| Crystal | Space group | System | Theory | Remark | Result |
|---|---|---|---|---|---|
| cubic O₃Y₂ | Ia3̄ | Si_{O} | hybrid DFT (HSE06) | this charge state isn't settled | distance from the Si atom to its nearest neighbour, O (charge +6) 1.62 Å; displacement of the Si atom from the lattice site (charge +6) 2.36 Å; distance from the Si atom to its nearest neighbour, O (charge +5) 1.62 Å; displacement of the Si atom from the lattice site (charge +5) 2.41 Å; distance from the Si atom to its nearest neighbour, O (charge +4) 1.68 Å; displacement of the Si atom from the lattice site (charge +4) 2.35 Å |
| ordered Hf₀.₅Zr₀.₅O₂ | P1̄ | Si_{Zr}, chemically ordered alloy | DFT (r2SCAN) | - | distance from the Si atom to its nearest neighbour, O (charge +4) 1.69 Å; displacement of the Si atom from the lattice site (charge +4) 0.55 Å; distance from the Si atom to its nearest neighbour, O (charge +2) 1.66 Å; displacement of the Si atom from the lattice site (charge +2) 0.65 Å; distance from the Si atom to its nearest neighbour, O (charge 0) 1.65 Å; displacement of the Si atom from the lattice site (charge 0) 0.52 Å |
| α-quartz GeO₂ | - | Si_{O} | DFT (r2SCAN) | this charge state isn't settled | distance from the Si atom to its nearest neighbour, O (charge +4) 1.62 Å; displacement of the Si atom from the lattice site (charge +4) 1.61 Å; distance from the Si atom to its nearest neighbour, O (charge +3) 1.62 Å; displacement of the Si atom from the lattice site (charge +3) 1.55 Å; distance from the Si atom to its nearest neighbour, O (charge +2) 1.59 Å; displacement of the Si atom from the lattice site (charge +2) 2.38 Å |
| cubic SrTiO3 | Pm-3m | interstitial Si | DFT (r2SCAN) | - | distance from the Si atom to its nearest neighbour, O (charge +4) 1.60 Å |